DFT results

Pca2₁ ZrO2 with 6.25% Ga on cation sites, compensated by vacancies on 1.56% of O sites, lattice-matched to the polar phase's (111) plane under +1% biaxial strain, own minimum-energy orientation, cation disorder from a single Zr30Ga2O63 SQS; DFT-LDA (remark: not checked against measurements); energy relative to the polar Pca21 film 0.0 meV per formula unit
antipolar orthorhombic (Pbca) HfO2 with Gd on 6.25% of the cation sites and compensating vacancies on 1.56% of the O sites, clamped to the polar phase's (111) plane at +3% biaxial strain, in its own lowest orientation, one quasi-random Hf30Gd2O63 cell; DFT (r2SCAN) (remark: not checked against measurements); energy relative to the polar Pca21 film -1.9 meV per formula unit
polar orthorhombic (Pca21) Hf0.5Zr0.5O2 with Zn on 3.12% of the cation sites and compensating vacancies on 1.56% of the O sites, clamped to the polar phase's (001) plane at 0% biaxial strain, in its own lowest orientation, one quasi-random Zr16Hf15ZnO63 cell; DFT (PBEsol) (remark: not checked against measurements); energy relative to the polar Pca21 film 0.0 meV per formula unit
antipolar orthorhombic (Pbca) Hf0.5Zr0.5O2, clamped to the polar phase's (101) plane at +2% biaxial strain, in its own lowest orientation, one quasi-random Hf16Zr16O64 cell; DFT (PBEsol) (remark: not checked against measurements); energy relative to the polar Pca21 film -5.4 meV per formula unit
tetragonal (P42/nmc) ZrO2 with Zn on 3.12% of the cation sites and compensating vacancies on 1.56% of the O sites, clamped to the polar phase's (001) plane at 0% biaxial strain, in its own lowest orientation, one quasi-random Zr31ZnO63 cell; DFT-LDA (remark: the same calculation in r2SCAN+rVV10 missed its lab check); energy relative to the polar Pca21 film 7.1 meV per formula unit
P42/nmc-phase HfO2 whose cation sites are 6.25% La and whose O sites are 1.56% vacant, the vacancies compensating the dopant, lattice-matched to the polar phase's (111) plane under -3% biaxial strain, own minimum-energy orientation, cation disorder from a single Hf30La2O63 SQS; HSE06 on r²SCAN+rVV10 geometries (remark: the same calculation in r2SCAN+rVV10 missed its lab check; the tetragonal cell is distorted, and is tetragonal only on average); energy relative to the polar Pca21 film -21.1 meV per formula unit
Pbcn-phase HfO2 with Al and Ta substituting 6.25% and 6.25% of the cations, respectively, lattice-matched to the polar phase's (001) plane under 0% biaxial strain, own minimum-energy orientation, cation disorder from a single Hf28Al2Ta2O64 SQS; HSE06 on r²SCAN+rVV10 geometries (remark: not checked against measurements); energy relative to the polar Pca21 film -14.3 meV per formula unit
In-substituted Pbca HfO2 (antipolar orthorhombic), In/(all cations) = 6.25%, compensating O vacancy site fraction = 1.56%, lattice-matched to the polar phase's (111) plane under +2% biaxial strain, own minimum-energy orientation, cation disorder from a single Hf30In2O63 SQS; DFT (PBEsol) (remark: not checked against measurements); energy relative to the polar Pca21 film -8.9 meV per formula unit
tetragonal (P42/nmc) ZrO2 with Ce on 6.25% of the cation sites, clamped to the polar phase's (111) plane at +1% biaxial strain, in its own lowest orientation, one quasi-random Zr30Ce2O64 cell; DFT (PBEsol) (remark: the same calculation in r2SCAN+rVV10 missed its lab check); energy relative to the polar Pca21 film 14.5 meV per formula unit
Er-substituted Pbca Hf0.5Zr0.5O2 (antipolar orthorhombic), Er/(all cations) = 6.25%, compensating O vacancy site fraction = 1.56%, lattice-matched to the polar phase's (111) plane under 0% biaxial strain, own minimum-energy orientation, cation disorder from a single Hf15Zr15Er2O63 SQS; HSE06 on r²SCAN+rVV10 geometries (remark: not checked against measurements); energy relative to the polar Pca21 film -6.9 meV per formula unit
P42/nmc-phase ZrO2 whose cation sites are 6.25% La and whose O sites are 1.56% vacant, the vacancies compensating the dopant, lattice-matched to the polar phase's (111) plane under +2% biaxial strain, own minimum-energy orientation, cation disorder from a single Zr30La2O63 SQS; DFT-LDA (remark: the same calculation in r2SCAN+rVV10 missed its lab check; the tetragonal cell is distorted, and is tetragonal only on average); energy relative to the polar Pca21 film -16.0 meV per formula unit
Pca2₁ ZrO2 with 6.25% Ca on cation sites, compensated by vacancies on 3.12% of O sites, lattice-matched to the polar phase's (001) plane under +2% biaxial strain, own minimum-energy orientation, cation disorder from a single Zr30Ca2O62 SQS; DFT (PBEsol) (remark: not checked against measurements; the polar phase is strongly distorted); energy relative to the polar Pca21 film -17.0 meV per formula unit